First-principles data

| Compound | Symmetry | Functional | Result |
|---|---|---|---|
| TcMgO<sub>3</sub> | R-3, rhombohedral | DFT-r2SCAN | K<sub>0</sub> 166 GPa |
| VO<sub>2</sub>F (vanadium dioxyfluoride) | P1, triclinic | DFT-r2SCAN | modulus of rigidity (G) 42 GPa; modulus of elasticity in tension 86 GPa |